Q: What does HSE give for the (001) surface plane of BaMgS2 (Pnma, #62) (d_slab = 20.7 Å)?
A: The calculated direct band gap is 3.317 eV.